formula, symmetry, method, remark, InBiO4–InPO4 mixing energy (Cmmm endmembers as reference) [meV per atom]
orthorhombic BiIn2PO8, Immm, MACE-MPA-0+D3(BJ) (machine-learned potential), doubtful: the cell and its end members may not have kept one structure, 19.00